First-principles data

## LaSeBr in Pnma, orthorhombic, (010)-oriented surface, 6.8 Å film
PBE results
mean NN distance: 2.933 angstrom
geometric slab thickness excluding atomic radii: 7.465 angstrom
shortest interatomic distance: 2.821 angstrom

## Rb2PdC2 in P-3m1, trigonal, (11-20)-oriented surface, 8.0 Å film
r2SCAN results
mean NN distance: 2.091 angstrom
geometric slab thickness excluding atomic radii: 5.343 angstrom
shortest interatomic distance: 1.265 angstrom

## Cs2GeCS in P-6m2, hexagonal, (11-20)-oriented surface, 5.4 Å film
PBEsol results
remark: doubtful: the cells may differ in a second way, such as a distortion that only some of them made, so their differences needn't come from the stated change
mean NN distance: 2.722 angstrom
geometric slab thickness excluding atomic radii: 5.679 angstrom
shortest interatomic distance: 1.416 angstrom

## LaCuSb2 in P4/nmm, tetragonal, (100)-oriented surface, 8.7 Å film
PBEsol results
mean NN distance: 2.764 angstrom
geometric slab thickness excluding atomic radii: 6.893 angstrom
shortest interatomic distance: 2.534 angstrom

## MoGeSi in I4mm, tetragonal, (110)-oriented surface, 4.6 Å film
PBEsol results
mean NN distance: 2.511 angstrom
geometric slab thickness excluding atomic radii: 2.559 angstrom
shortest interatomic distance: 2.461 angstrom

## Fe2As in P4/nmm, tetragonal, (100)-oriented surface, 8.9 Å film
PBEsol results
mean NN distance: 2.377 angstrom
geometric slab thickness excluding atomic radii: 7.915 angstrom
shortest interatomic distance: 2.305 angstrom

## MnP-type RhGe, (001)-oriented surface, 6.5 Å film
PBE results
mean NN distance: 2.461 angstrom
geometric slab thickness excluding atomic radii: 5.450 angstrom
shortest interatomic distance: 2.456 angstrom

## CoPdGe2 in P21, (001) surface, 14.6 Å film
PBEsol results
mean NN distance: 2.401 angstrom
geometric slab thickness excluding atomic radii: 12.82 angstrom
shortest interatomic distance: 2.331 angstrom

## PdSi, slab cut parallel to the (001) plane, about 12 Å thick, with Ge for the outermost Si
PBEsol results
mean NN distance: 2.421 angstrom
out-of-plane distance between the outermost atoms: 11.37 angstrom
nearest-neighbour distance from a substitution site to the rest of the slab: 2.518 angstrom

## Sr2ZrTiO6 in I4/m, tetragonal, (100)-oriented surface, 11.2 Å film
PBEsol results
mean NN distance: 2.043 angstrom
geometric slab thickness excluding atomic radii: 10.40 angstrom
shortest interatomic distance: 1.767 angstrom

## V2N in I4_1/amd, tetragonal, (110)-oriented surface, 7.0 Å film
PBEsol results
mean NN distance: 1.900 angstrom
geometric slab thickness excluding atomic radii: 5.709 angstrom
shortest interatomic distance: 1.817 angstrom

## HfPdAl in F-43m, cubic, (110)-oriented surface, 10.9 Å film
PBEsol results
mean NN distance: 2.586 angstrom
geometric slab thickness excluding atomic radii: 8.500 angstrom
shortest interatomic distance: 2.537 angstrom

## LuTlAsCl in R3m, rhombohedral, two-dimensional structure, 4 layers
PBE+D3(BJ) results
mean NN distance: 2.818 angstrom
out-of-plane distance between the outermost atoms: 29.31 angstrom
average spacing between adjacent layers: 8.117 angstrom

## ordered Mg0.8Zn0.2S in C2/m, monoclinic, (100)-oriented surface, 10.6 Å film
PBE results
mean NN distance: 2.406 angstrom
geometric slab thickness excluding atomic radii: 10.06 angstrom
shortest interatomic distance: 2.260 angstrom

## cubic ZnSe, (110)-oriented surface, 4.1 Å film
PBE results
mean NN distance: 2.396 angstrom
geometric slab thickness excluding atomic radii: 2.398 angstrom
shortest interatomic distance: 2.396 angstrom

## c-BN, (110)-oriented surface, 5.1 Å film
PBEsol results
mean NN distance: 1.483 angstrom
geometric slab thickness excluding atomic radii: 3.807 angstrom
shortest interatomic distance: 1.456 angstrom

## CoNiAl2 in Pmm2, orthorhombic, (110)-oriented surface, 6.5 Å film
PBE results
mean NN distance: 2.433 angstrom
geometric slab thickness excluding atomic radii: 4.674 angstrom
shortest interatomic distance: 2.372 angstrom

## GeSiO4 in Pmn21, (100) surface, 8.3 Å film
LDA results
mean NN distance: 1.739 angstrom
geometric slab thickness excluding atomic radii: 7.472 angstrom
shortest interatomic distance: 1.645 angstrom

## Y2AlSi2 in Immm, orthorhombic, (100)-oriented surface, 8.1 Å film
PBEsol results
mean NN distance: 2.653 angstrom
geometric slab thickness excluding atomic radii: 6.241 angstrom
shortest interatomic distance: 2.404 angstrom

## Sc3In, slab cut parallel to the (111) plane, about 8 Å thick, with Cd for the outermost In
PBEsol results
mean NN distance: 3.087 angstrom
out-of-plane distance between the outermost atoms: 5.209 angstrom
nearest-neighbour distance from a substitution site to the rest of the slab: 3.062 angstrom

## Zr3S4Se2 in C2/m, monoclinic, two-dimensional structure, 1 layer
PBE+D3(BJ) results
mean NN distance: 2.580 angstrom
out-of-plane distance between the outermost atoms: 3.310 angstrom
lattice parameter a: 3.685 angstrom
cell parameter along the b axis: 19.11 angstrom

## WSi3C4 in P3m1, trigonal, (11-20)-oriented surface, 4.7 Å film
PBE results
mean NN distance: 1.838 angstrom
geometric slab thickness excluding atomic radii: 3.280 angstrom
shortest interatomic distance: 1.772 angstrom

## Ti4CdAlC2 in P-6m2, hexagonal, (11-20)-oriented surface, 4.6 Å film
PBEsol results
mean NN distance: 2.219 angstrom
geometric slab thickness excluding atomic radii: 2.933 angstrom
shortest interatomic distance: 1.982 angstrom

## rhombohedral Bi, (0001)-oriented surface, 11.6 Å film
r2SCAN results
mean NN distance: 3.073 angstrom
geometric slab thickness excluding atomic radii: 10.01 angstrom
shortest interatomic distance: 3.071 angstrom

## ordered Sc0.5In0.5N in P4/mmm, tetragonal, (110)-oriented surface, 9.2 Å film
PBE results
mean NN distance: 2.231 angstrom
geometric slab thickness excluding atomic radii: 7.008 angstrom
shortest interatomic distance: 2.152 angstrom

## VBGe2 in P3m1, trigonal, (11-20)-oriented surface, 7.2 Å film
PBEsol results
mean NN distance: 2.110 angstrom
geometric slab thickness excluding atomic radii: 6.906 angstrom
shortest interatomic distance: 1.781 angstrom

## InAlO3 in P6_3/mmc, hexagonal, (10-10)-oriented surface, 5.6 Å film
PBEsol results
mean NN distance: 1.895 angstrom
geometric slab thickness excluding atomic radii: 4.654 angstrom
shortest interatomic distance: 1.745 angstrom

## HfZr2CN2 in Imm2, orthorhombic, (010)-oriented surface, 6.9 Å film
PBEsol results
mean NN distance: 2.224 angstrom
geometric slab thickness excluding atomic radii: 4.663 angstrom
shortest interatomic distance: 2.148 angstrom

## LiPt in P-6m2, hexagonal, (11-20)-oriented surface, 5.5 Å film
PBE results
mean NN distance: 2.624 angstrom
geometric slab thickness excluding atomic radii: 4.773 angstrom
shortest interatomic distance: 2.551 angstrom

## Na3BiO4 in I-42m, tetragonal, (100)-oriented surface, 7.9 Å film
r2SCAN results
mean NN distance: 2.080 angstrom
geometric slab thickness excluding atomic radii: 7.246 angstrom
shortest interatomic distance: 1.979 angstrom

## Tl2WCl6 in Fm-3m, cubic, (111)-oriented surface, 5.8 Å film
PBE results
mean NN distance: 2.568 angstrom
geometric slab thickness excluding atomic radii: 2.713 angstrom
shortest interatomic distance: 2.380 angstrom

## ZrTiN in Pmn2_1, orthorhombic, (100)-oriented surface, 4.8 Å film
PBE results
mean NN distance: 2.029 angstrom
geometric slab thickness excluding atomic radii: 3.108 angstrom
shortest interatomic distance: 1.933 angstrom